{"compound": "tetragonal CdLiCsTe₂", "space_group": "No. 119", "method": "DFT (PBEsol)", "mean electron effective mass [m_e]": 0.17}
{"compound": "monoclinic HBiSe₂O₆", "space_group": "No. 9", "system": "two-dimensional (2D) nanosheet, thickness 1 layer", "method": "rVV10", "mean electron effective mass [m_e]": 1.50}
{"compound": "triclinic Zn₂Ag₃CuSi₂S₈", "space_group": "No. 1", "method": "DFT (r2SCAN)", "mean electron effective mass [m_e]": 0.23}
{"compound": "tetragonal PtPdFe₂Hf₄Sb₄", "space_group": "No. 82", "method": "DFT (r2SCAN)", "mean electron effective mass [m_e]": 1.45}
{"compound": "orthorhombic Sn₃ZrO₈", "space_group": "No. 71", "method": "DFT (r2SCAN)", "mean electron effective mass [m_e]": 0.29}
{"compound": "tetragonal ordered Cd₀.₅Hg₀.₅Ge₀.₅Si₀.₅P₂", "space_group": "No. 82", "method": "BEEF-vdW", "mean electron effective mass [m_e]": 0.08}
{"compound": "cubic ordered KI₀.₂₅Cl₀.₇₅", "space_group": "No. 221", "method": "AM05", "mean electron effective mass [m_e]": 0.43}
{"compound": "tetragonal OsRbCsO₄", "space_group": "No. 82", "method": "mBEEF", "mean electron effective mass [m_e]": 3.61}
{"compound": "orthorhombic PdRb₂Cl₃I", "space_group": "No. 38", "method": "rMGGAC", "mean electron effective mass [m_e]": 1.11}
{"compound": "monoclinic Ga₂SSe₂", "space_group": "No. 8", "method": "optPBE-vdW", "mean electron effective mass [m_e]": 0.17}
{"compound": "monoclinic Sn₂SrCs₂S₄", "space_group": "No. 12", "method": "BLYP", "mean electron effective mass [m_e]": 0.44}
{"compound": "monoclinic SnSr₂S₃", "space_group": "No. 15", "method": "hybrid DFT (HSE06)", "mean electron effective mass [m_e]": 0.27}
{"compound": "Rb3Tl2AgO2S", "space_group": "P-4m2", "method": "DFT (PBEsol)", "mean electron effective mass [m_e]": 0.78}
{"compound": "ScInAlN3", "space_group": "C2/c", "method": "TM", "mean electron effective mass [m_e]": 0.62}
{"compound": "trigonal AlHgSCl", "space_group": "No. 156", "method": "HISS+SOC", "mean electron effective mass [m_e]": 0.28}
{"compound": "rhombohedral CuK₄RbSb₂", "space_group": "No. 166", "method": "DFT (r2SCAN)", "mean electron effective mass [m_e]": 0.22}